DFT results

rhombohedral Hf1 N5 Nb2 Ti2 in R3m, no. 160, -1% uniaxial strain parallel to [0001] / DFT-PBE / mean transverse strain: 0.302 %
Ge2SiN4 in I-42d, -2% biaxial strain in the (001) plane / DFT-PBEsol / mean electron effective mass: 0.31 m_e